{"formula": "monoclinic Sn4Se3S", "sg": "Cm", "xc": "PET-MAD-S 1.6 (machine-learned potential)", "remark": "doubtful: it includes the strain energy of another functional's geometry", "energy of mixing ΔE_mix (reference states: SnS and SnSe, both in space group P21/m) [meV atom⁻¹]": 2.63}